DFT results

Rb2LiAlH6 (Fm-3m), K substituting for Rb, 1 in 8 by BLYP+D3 (remark: doubtful: it includes the strain energy of another functional's geometry) => substitution energy E_sub -0.13 eV